Compound & Case & Method & d(Re–F) for the bond broken by the reaction [Å] & MBO(Re–F) for the bond broken during the reaction & d(B–H) for the bond broken by the reaction [Å] & MBO(B–H) for the bond broken during the reaction & Separation of the rhenium and hydrogen atoms between which the reaction forms a bond [Å] & MBO(Re–H) for the bond formed during the reaction \\
\hline
ReF$_{6}$ + BH$_{3}$ → ReHF$_{5}$ + BH$_{2}$F ligand-exchange transition state in the gas phase & multiplicity 2, step 1 of 2 & ωB97X-D3(BJ) & 1.91 & 0.76 & 1.21 & 0.87 & 2.58 & 0.11 \\